MoGeSi (P2_1/m), +1% uniaxial strain along [100] | PBEsol | DOS within ~0.4 eV of EF: 0.139 states/eV per atom
In10AgCa (P6/mmm) | PBEsol | DOS within ~0.4 eV of EF: 0.474 states/eV per atom
cubic PdSe2, +1.5% biaxial strain in the (110) plane, other dimensions held | PBEsol | DOS within ~0.4 eV of EF: 0.585 states/eV per atom | ΔE vs. the undeformed cell: 5.833 meV atom⁻¹ | average in-plane normal stress (+ tensile, − compressive): 2.988 GPa
Pd4SnTe5Se5 (P3m1) | rev-vdW-DF2 | DOS within ~0.4 eV of EF: 0.495 states/eV per atom
MnVRbO6 (Imma), +1.5% biaxial strain in the (100) plane | LDA | DOS within ~0.4 eV of EF: 0.434 states/eV per atom | spin polarization near the Fermi level: 72.41 % | largest atomic spin magnetic moment: 0.804 μ_B | ΔE vs. the undeformed cell: 4.888 meV atom⁻¹ | average in-plane normal stress (+ tensile, − compressive): 4.180 GPa
TaSi3C4 (P3m1) | GFN1-xTB (tight binding) (remark: doubtful: the average over energy may be far from the value at the Fermi level itself, and can even change the other way) | DOS within ~0.4 eV of EF: 0.332 states/eV per atom
TaGaCu4O8 (I-4m2) | PBEsol | DOS within ~0.4 eV of EF: 0.245 states/eV per atom | spin polarization near the Fermi level: -14.48 % | largest atomic spin magnetic moment: 0.574 μ_B
Al3B3N5As (P3m1), on the lattice of Ga3B3N5As | rev-vdW-DF2 (remark: doubtful) | DOS within ~0.4 eV of EF: 0.075 states/eV per atom
TaWMo2S8 (Imm2), +2.4% biaxial strain in the (010) plane | optB88-vdW | DOS within ~0.4 eV of EF: 0.207 states/eV per atom
Bi2Se (P-3m1), -1.2% biaxial strain in the (10-10) plane | PBEsol (remark: doubtful) | DOS within ~0.4 eV of EF: 0.447 states/eV per atom
TaNbN2 (P2/m) | LDA | DOS within ~0.4 eV of EF: 0.420 states/eV per atom
cementite-type Cr3C | PBEsol | DOS within ~0.4 eV of EF: 0.846 states/eV per atom
InPbLi2 (P4/mmm), P4/mmm order with 67% unlike pairs | LDA (remark: doubtful) | DOS within ~0.4 eV of EF: 0.329 states/eV per atom
TaVN2 (P-6) | optB88-vdW (remark: doubtful) | DOS within ~0.4 eV of EF: 0.233 states/eV per atom
NiMn2Te4 (Fd-3m) | PBE (remark: doubtful) | DOS within ~0.4 eV of EF: 0.587 states/eV per atom | spin polarization near the Fermi level: 29.68 % | largest atomic spin magnetic moment: 3.451 μ_B
WMoTe4 (P21/m), -1.6% biaxial strain in the (001) plane | PBE+D3(BJ) | DOS within ~0.4 eV of EF: 0.315 states/eV per atom | ΔE vs. the undeformed cell: 5.662 meV atom⁻¹ | average in-plane normal stress (+ tensile, − compressive): -2.186 GPa